Simulation summary

We ran binary-encounter-Bethe (BEB) theory on G0W0 levels//ωB97X-D3(BJ) on gaseous Ru(OAc)3 (name: tris(acetato)ruthenium) (remark: not checked against measurements) and found that its total electron-impact ionization cross section at 10 eV is 0.193 Å², its total electron-impact ionization cross section at 12 eV is 0.939 Å², its total electron-impact ionization cross section at 15 eV is 3.31 Å², its total electron-impact ionization cross section at 20 eV is 9.15 Å², its total electron-impact ionization cross section at 30 eV is 18.3 Å² and its total electron-impact ionization cross section at 50 eV is 26.8 Å².
We ran binary-encounter-Bethe (BEB) theory on G0W0 levels//ωB97X-D3(BJ) on gaseous TiCpF2 (name: (cyclopentadienyl)difluorotitanium) (remark: not checked against measurements) and found that its total electron-impact ionization cross section at 10 eV is 0.159 Å², its total electron-impact ionization cross section at 12 eV is 0.785 Å², its total electron-impact ionization cross section at 15 eV is 1.98 Å², its total electron-impact ionization cross section at 20 eV is 5.33 Å², its total electron-impact ionization cross section at 30 eV is 10.5 Å² and its total electron-impact ionization cross section at 50 eV is 15.3 Å².
When an ordered alloy with Nb substituting for 1 of 8 Ti atoms in TiN (Fm3̄m) (neutral Ti7NbN8 cell of symmetry Fm-3m, in tension along [100], other stresses relaxed) is calculated with RPBE, the true tensile stress (at 15% tensile strain) is 27.8 GPa and the true tensile stress (at 17.5% tensile strain) is 26.9 GPa.
When the band of the antisymmetric Ru-C stretch of CH bonded to two C and Ru (mixed with the skeletal bend at CH bonded to two C and Ru; 2 modes per cell) at the reacting site after the step RuCp2 → Ru(C5H5)* + C5H5* on Ru(0001) with a (2×2) O adlayer at quarter-monolayer coverage in hcp hollows (supercell cross-section 1.0 nm²) is calculated with r2SCAN+rVV10 (remark: the product may have lower forms), the mean length of the stretching bonds is 2.178 Å, the Cartesian force constant between the bond's two atoms (along the bond) is 5.9 eV/Å² and the share of the named motion in the band is 66 %.
When the yttrium-hydrogen pair (Y_{Hf}–Hᵢ) in baddeleyite-type HfO₂ (charge -1, spin 1/2, about C1 symmetry, nucleus: Hf with 7 O at 2.04 to 2.26 Å, 5.64 Å from the atom with the most spin) is calculated with DD-PBE0 on HSE06 geometries (remark: this charge is never the stable one), the net spin on the atom (in its Voronoi cell) is 0.009 electrons.
We ran DFT (r2SCAN) on cleavage along a (100) plane doped with Mn at Cu sites in Cu (Fm3̄m) (1 Mn per 4 primitive in-plane unit cells (planar density 3.92 × 10¹⁴ cm⁻²), electrically neutral cell, fracture plane between layers initially 1.79 Å apart) and found that its rigid separation energy (at a rigid opening of 0.25 Å) is 0.245 J/m², its rigid separation energy (at a rigid opening of 0.45 Å) is 0.649 J/m², its rigid separation energy (at a rigid opening of 0.58 Å) is 0.945 J/m², its rigid separation energy (at a rigid opening of 0.65 Å) is 1.106 J/m², its rigid separation energy (at a rigid opening of 0.9 Å) is 1.653 J/m² and its rigid separation energy (at a rigid opening of 1.4 Å) is 2.480 J/m².
We ran LC-ωPBE-D3(BJ)/SMD//B3LYP-D4 on neutral hydrolysis of the Si-O bond of Si(CF₃)(OH)₂-OSiH₃ in water (cluster model of a low-k film or silane monolayer) (in neat water with 3 additional explicit waters, associative route) (remark: this method missed its lab check; in ωB97M-V/SMD it lies below a neighboring minimum, so is no barrier from that side) and found that its Gibbs energy of the second transition state relative to the separated reactants (H transfer, 25 °C) is 36.2 kJ/mol and its Gibbs energy of the third transition state relative to the separated reactants (H transfer, 25 °C) is 35.4 kJ/mol.
We ran r2SCAN+rVV10 on the etch step (*Si)3Si• + PF5(g) → (*Si)3SiF + PF4(g) (the dangling bond taking F from PF5) on Si(111), with one F on each top Si atom (1.15 nm² cell) (remark: not checked against measurements; a structure isn't fully relaxed) and found that its adsorption energy before reaction (negative if bound) is -0.27 eV, its reaction energy (from the separated reactants to the separated products) is -0.14 eV and its reaction energy (from the separated reactants to the adsorbed products, before desorption) is -0.34 eV.